compound	symmetry	case	theory	result	lab value
Ba2CuScO3Te	P4/nmm	-	HSE06	calculated minimum direct band gap 2.13 eV; calculated Eg (with SOC) 1.90 eV	-
Be2P2Sr	I4/mmm, #139	-	HSE06	calculated minimum direct band gap 1.49 eV; calculated density 3.33 g/cc; formation energy with respect to competing phases -118 meV/atom	-
Nb2O4Sr	Pbcm, #57	spin-restricted	r2SCAN	calculated minimum direct band gap 1.66 eV	-
CuN3Si2	Cmc21, #36	-	HSE06	calculated minimum direct band gap 3.82 eV	-
CaGa2Li2MgN4	Pc, #7	-	HSEsol	calculated minimum direct band gap 3.40 eV; calculated density 4.24 g/cc; formation energy with respect to competing phases 42 meV/atom	-
Cr3Nb9S16	P21, #4	-	HSE06	calculated minimum direct band gap 0.49 eV	-
AgGaHg2Te4	I-42m, #121	-	HSE06+D3	calculated minimum direct band gap 0.73 eV; calculated Eg (with SOC) 0.45 eV; calculated density 7.22 g/cc; formation energy with respect to competing phases 4 meV/atom	-
zinc-blende CRu	-	-	HSE06	calculated minimum direct band gap 1.78 eV; calculated Eg (with SOC) 1.28 eV; calculated density 8.23 g/cc; formation energy with respect to competing phases 373 meV/atom	-
CsCuTe	Cmcm, #63	-	HSE06	calculated minimum direct band gap 2.83 eV; calculated Eg (with SOC) 2.63 eV	-
cubic O4SnW	-	-	HSE06	calculated minimum direct band gap 4.98 eV; calculated density 5.56 g/cc; formation energy with respect to competing phases -1 meV/atom	band gap 2.7 eV (β (cubic), direct, approximate)
CuMg7Zn8Be15AlTe32	P-42m	-	HSE06	calculated minimum direct band gap 2.84 eV	-
In2TeSe2	C2	-	r²SCAN+rVV10	calculated minimum direct band gap 0.62 eV	-